Computed values

Compound	Space group	Theory	Theoretical excess of the least direct gap over the band gap in TASK [eV]
Fe2RuS6	P-3	TASK	0.07
Ga3AlTeSe3	P3m1	TASK	0.47
BaGa2SiS6	P1	TASK	0.12
Y2ZnGaSiAsO2	R3m	TASK	0.44
Zn2NF	Pna21	TASK	0.00
ScBr2Cl	Immm	TASK	0.10